Calculated properties

* CoFe4NiPt2 [Amm2, #38], Ga-for-Pt substitution (Ga_Pt) (site 1 of 2), 25% Ga: WC average DOS within approximately ±0.4 eV of the Fermi level 0.962 states/eV per atom, near-EF spin polarization -35.78 %, total magnetic moment per cell 25.09 Bohr magnetons, largest atomic spin magnetic moment 2.542 Bohr magnetons
* hP12-B2W: r²SCAN+rVV10 average DOS within approximately ±0.4 eV of the Fermi level 0.258 states/eV per atom
* MoSSe3Ta [P3m1, #156], neutral Ta monovacancy (V_Ta), 24-atom cell: DFT-PBEsol average DOS within approximately ±0.4 eV of the Fermi level 0.236 states/eV per atom
* GeMoSi3W [Amm2, #38], neutral W-on-Ge antisite defect (W_Ge), 36-atom cell: DFT (r2SCAN) average DOS within approximately ±0.4 eV of the Fermi level 0.231 states/eV per atom
* Rh2Y [Fd-3m, #227]: WC average DOS within approximately ±0.4 eV of the Fermi level 0.693 states/eV per atom
* ordered WSe0.25Te1.75 [Pm, #6]: DFT (LDA) average DOS within approximately ±0.4 eV of the Fermi level 0.293 states/eV per atom
* PtSe4Ti [P-3m1, #164], Sc-for-Ti substitution (Sc_Ti), 1 in 4: r²SCAN+rVV10 average DOS within approximately ±0.4 eV of the Fermi level 0.175 states/eV per atom
* C49 Si2Zr, Ge-for-Si substitution (Ge_Si) (next to 4 Si and 4 Zr), 12.5% Ge: DFT (r2SCAN) (remark: doubtful: the k-mesh, or the interpolation on it, may be too coarse) average DOS within approximately ±0.4 eV of the Fermi level 0.237 states/eV per atom
* Hf5Ga3 [P63/mcm], neutral Ga vacancy, 32-atom cell: DFT-PBE average DOS within approximately ±0.4 eV of the Fermi level 0.831 states/eV per atom
* Au3In3Sb2 [Pmm2, #25]: DFT-PBE average DOS within approximately ±0.4 eV of the Fermi level 0.403 states/eV per atom
* MoS2Se2Ta [P-6m2, #187], As-for-S substitution (As_S), 1 in 8: r²SCAN+rVV10 average DOS within approximately ±0.4 eV of the Fermi level 0.388 states/eV per atom
* B6Mo5 [Cmmm, #65], vanadium-for-Mo substitution (site 1 of 3), 20% V: r²SCAN+SOC average DOS within approximately ±0.4 eV of the Fermi level 0.391 states/eV per atom
* NiAs-type CrTe(11-20) slab, 6.1 Å film: DFT (r2SCAN) average DOS within approximately ±0.4 eV of the Fermi level 0.342 states/eV per atom, near-EF spin polarization 91.46 %, largest atomic spin magnetic moment 3.971 Bohr magnetons
* Se2Ta [P63/mmc, #194]: DFT (LDA) (remark: doubtful) average DOS within approximately ±0.4 eV of the Fermi level 0.664 states/eV per atom
* Ca2O6RuZr [I4/m, #87]: DFT-PBEsol average DOS within approximately ±0.4 eV of the Fermi level 0.296 states/eV per atom, near-EF spin polarization -65.81 %, largest atomic spin magnetic moment 1.050 Bohr magnetons
* ordered Hf0.2Ti0.8Se2 [P-3m1, #164], Sb-for-Se substitution (Sb_Se) (site 4 of 5), 10% Sb: rev-vdW-DF2 average DOS within approximately ±0.4 eV of the Fermi level 0.343 states/eV per atom
* InLi [Pm-3m, #221], neutral Li-on-In antisite defect (Li_In), 32-atom cell: DFT (LDA) average DOS within approximately ±0.4 eV of the Fermi level 0.293 states/eV per atom
* HfTi2N3 [P-3m1], neutral Hf-on-Ti antisite, 24-atom cell: DFT-PBE average DOS within approximately ±0.4 eV of the Fermi level 0.367 states/eV per atom
* Co2Si3TaZr2 [Cmc21, #36]: r²SCAN+rVV10 average DOS within approximately ±0.4 eV of the Fermi level 0.598 states/eV per atom
* MoS4Ta [P-6m2, #187], neutral S-on-Mo antisite defect (S_Mo), 24-atom cell: DFT (r2SCAN) average DOS within approximately ±0.4 eV of the Fermi level 0.430 states/eV per atom
* CGe4Si3 [R3m, #160]: DFT (r2SCAN) average DOS within approximately ±0.4 eV of the Fermi level 0.079 states/eV per atom
* Si3Ta5 [Fmmm, #69], neutral Si monovacancy (V_Si) (10-fold site), 32-atom cell: DFT-PBE average DOS within approximately ±0.4 eV of the Fermi level 0.368 states/eV per atom
* CHf2Sn MAX phase [P63/mmc, #194], neutral Sn monovacancy (V_Sn), 32-atom cell: DFT (r2SCAN) average DOS within approximately ±0.4 eV of the Fermi level 0.367 states/eV per atom
* ordered Hf0.5Ti0.5C [R-3m, #166], neutral Hf monovacancy (V_Hf), 28-atom cell: r²SCAN+rVV10 average DOS within approximately ±0.4 eV of the Fermi level 0.267 states/eV per atom
* Ti2NbN3 [I4/mmm], W substituting for Nb, 1 in 5: DFT-PBEsol average DOS within approximately ±0.4 eV of the Fermi level 0.431 states/eV per atom
* θ-CuGa2, Ni-for-Cu substitution (Ni_Cu), 1 in 8: DFT (LDA) average DOS within approximately ±0.4 eV of the Fermi level 0.258 states/eV per atom
* Nb2C [P-3m1], N substituting for C, 16.7% N: DFT-PBEsol average DOS within approximately ±0.4 eV of the Fermi level 0.457 states/eV per atom
* NbSe4W [P-3m1, #164], Bi-for-Nb substitution (Bi_Nb), 16.7% Bi: GFN1-xTB (tight binding) average DOS within approximately ±0.4 eV of the Fermi level 0.502 states/eV per atom
* MoSiC2 [R3m], Al substituting for Si, 1 in 7: DFT (r2SCAN) average DOS within approximately ±0.4 eV of the Fermi level 0.385 states/eV per atom
* AsGaInSb [R3m, #160], Sn-for-As substitution (Sn_As), under +1.5% of biaxial strain in the (0001) plane (on the ordered crystal's own axes), 1 in 7: DFT-PBEsol average DOS within approximately ±0.4 eV of the Fermi level 0.158 states/eV per atom
* MoS4V [P-6m2, #187]: optB88-vdW average DOS within approximately ±0.4 eV of the Fermi level 0.294 states/eV per atom, near-EF spin polarization -19.44 %, largest atomic spin magnetic moment 0.703 Bohr magnetons
* W2GeSiO8 [Cmmm]: DFT-PBEsol average DOS within approximately ±0.4 eV of the Fermi level 0.129 states/eV per atom